Simulation summary

| Compound | Space group | Case | Functional | E_surf [J/m2] |
|---|---|---|---|---|
| PaRb4O5 (001) surface | I4 | - | r2SCAN | 0.31 |
| Sn2ZnBeAs4 (121) surface | I-4 | - | r2SCAN | 0.78 |
| Zn2TeS (11-20) surface | R3m | - | r2SCAN+rVV10 | 0.36 |
| Pd2InGa | P63/mmc | (21-30) surface | r2SCAN | 1.29 |